- Si0.5Ge0.5(100)-(2×1), with one H on each dimer atom, etch step (*Ge)2(*SiH)GeH + HF(g) → (*Ge)(*SiH)GeHF + *GeH (HF breaking the Ge-Ge back bond), 1.22 nm² cell: rev-vdW-DF2//r²SCAN+rVV10 (remark: not checked against measurements; one random arrangement of the alloy) adsorption energy before reaction (negative if bound) -0.18 eV, reaction energy (from the separated reactants to the product) 0.34 eV
- amorphous SiO2 with 4.1 OH per nm², reaction O-H* + SiMe3(NHSiMe3) → O-SiMe3* + SiMe3(NH2) (first ligand exchange), 1.45 nm² cell: rev-vdW-DF2//r²SCAN+rVV10 (remark: not checked against measurements; one patch of a glass that a learned potential made) adsorption energy before reaction (negative if bound) -1.06 eV, reaction energy (from the separated reactants to the separated products) -0.76 eV, reaction energy (from the separated reactants to the separated products, at the best site found) -0.81 eV, reaction energy (from the separated reactants to the adsorbed products, before desorption) -1.34 eV, desorption energy of the gaseous product 0.58 eV
- Si(100)-(2×1) surface with every surface dimer terminated by one Br per atom, etch step (*Si)2(*SiBr)SiBr + HBr(g) → (*Si)2SiBr2 + *SiHBr (HBr breaking the Si-Si dimer bond), 1.18 nm² slab cell: HSE06-D3(BJ)//r²SCAN+rVV10 (remark: not checked against measurements) adsorption energy before reaction (negative if bound) -0.23 eV, reaction energy (from the separated reactants to the product) 0.40 eV
- hydroxylated monoclinic HfO2(-111) surface with terminal and bridging OH densities of 2.3 and 2.3 nm⁻², respectively, reaction O-HfBr3* + H2O → O-HfBr2(OH)* + HBr (co-reactant's ligand exchange; following O-H* + HfBr4 → O-HfBr3* + HBr; the grafted Hf is bonded to two O and one OH of the surface), in-plane supercell area 1.31 nm²: RPBE//r²SCAN+rVV10 (remark: not checked against measurements) adsorption energy before reaction (negative if bound) -0.98 eV
- fluorinated α-Al2O3(0001), θ(F) = 15.3 nm⁻², ligand transfer F* + Si(CH3)3(NMe2) → NMe2* + SiF(CH3)3, which hands NMe2 to a top Al atom (originally bonded to 3 O and 3 F), 1.37 nm² slab cell: r²SCAN+rVV10 (remark: not checked against measurements) adsorption energy before reaction (negative if bound) -0.49 eV, reaction energy (from the separated reactants to the separated products, in the surface's lowest form found) 0.89 eV
- H-covered 4H-SiC(000-1), reaction SiHCl(g) + H* → SiH2Cl* (insertion in a surface bond) at a surface C atom, in-plane supercell area 0.98 nm²: HSE06-D3(BJ)//r²SCAN+rVV10 (remark: not checked against measurements) adsorption energy before reaction (negative if bound) -0.54 eV, reaction energy (from the separated reactants to the product) -2.76 eV
- (111) surface of germanium with every outermost atom terminated by a single hydrogen atom, etch step (*Ge)3GeH + NH3(g) → (*Ge)2GeH(NH2) + *GeH (NH3 breaking the Ge-Ge back bond), A_cell = 1.25 nm²: RPBE//r²SCAN+rVV10 (remark: not checked against measurements) adsorption energy before reaction (negative if bound) 0.10 eV, reaction energy (from the separated reactants to the product) 1.68 eV
- β-Si3N4(0001) terminated with 6.0 NH2 and 6.0 NH groups per nm², reaction N-H* + AlEt3 → N-AlEt2* + C2H6 (first ligand exchange), in-plane supercell area 1.50 nm²: r²SCAN+rVV10 (remark: not checked against measurements) adsorption energy before reaction (negative if bound) -1.63 eV, reaction energy (from the separated reactants to the separated products) -1.38 eV, reaction energy (from the separated reactants to the separated products, at the best site found) -2.06 eV, reaction energy (from the separated reactants to the adsorbed products, before desorption) -1.70 eV, desorption energy of the gaseous product 0.32 eV
- clean (2×1)-reconstructed Ge0.875Sn0.125(001) under −1.9% epitaxial strain, matched to Ge, reaction SiH4(g) → SiH3* + H* (dissociative adsorption) at the two atoms of one dimer (bare Ge and bare Ge), in-plane supercell area 2.56 nm²: rev-vdW-DF2//r²SCAN+rVV10 (remark: not checked against measurements; one random arrangement of the alloy) adsorption energy before reaction (negative if bound) -0.28 eV, reaction energy (from the separated reactants to the product) -1.12 eV
- TiN(100) surface without adsorbates, reaction Hf(NMe2)4 → Hf(NMe2)3* + NMe2* (dissociative adsorption), in-plane supercell area 1.16 nm²: rev-vdW-DF2//r²SCAN+rVV10 (remark: not checked against measurements; its electronic state is in doubt) adsorption energy before reaction (negative if bound) -2.52 eV, reaction energy (from the separated reactants to the product) -2.03 eV, reaction energy (from the separated reactants to the product, at the best site found) -2.09 eV